Calculated properties

Q: What does r2SCAN meta-GGA give for monoclinic BaZr4N6 (barium zirconium nitride) (C2/c, monoclinic)?
A: The energy above competing phases is -39 meV/atom.

Q: What does r2SCAN meta-GGA give for NaHf2Ta2Al13Si (P4/nmm)?
A: The energy above competing phases is 15 meV/atom and the states at Fermi level is 0.17 per eV per atom.

Q: What does r2SCAN meta-GGA give for monoclinic Cd2Li3O6Sb (C2/m, monoclinic)?
A: The energy above competing phases is 26 meV/atom.

Task: estimate the r2SCAN meta-GGA result for triclinic Ca3Zn3Al10Te20 (calcium zinc aluminum telluride) (P1, triclinic).
Answer: energy above competing phases 54 meV/atom and cohesive energy 3.29 eV/atom

Task: estimate the r2SCAN meta-GGA result for Mg15Ti16RuO48 (R3).
Answer: energy above competing phases 13 meV/atom

Q: What does r2SCAN+rVV10 give for monoclinic ordered Sr0.5Ca0.5BeO2 (Pc, monoclinic)?
A: The energy above competing phases is 44 meV/atom.

Task: estimate the r2SCAN+rVV10 result for monoclinic Cd7Sb2Te4 (C2/c, monoclinic).
Answer: energy above competing phases 14 meV/atom

Task: estimate the r2SCAN+rVV10 result for rhombohedral Tl3Si26 (thallium silicide) (R3m, rhombohedral).
Answer: energy above competing phases 40 meV/atom and states at Fermi level 0.05 per eV per atom

Q: What does r2SCAN+rVV10 give for rhombohedral ordered Sr0.5Ca0.5Te0.5Se0.5 (R3m, rhombohedral)?
A: The energy above competing phases is 55 meV/atom.

Q: What does r2SCAN meta-GGA give for Hf2ZrTiWC5 (P63mc) (remark: with spin-orbit coupling)?
A: The energy above competing phases is 52 meV/atom.

Task: estimate the r2SCAN meta-GGA result for triclinic Pd30Rh6Te23 (palladium rhodium telluride) (P1, triclinic).
Answer: energy above competing phases 43 meV/atom and states at Fermi level 0.41 per eV per atom

Q: What does r2SCAN+rVV10 give for trigonal Ag2Hg2TiF18 (silver mercury titanium fluoride) (P-3, trigonal) (remark: with spin-orbit coupling)?
A: The energy above competing phases is 45 meV/atom.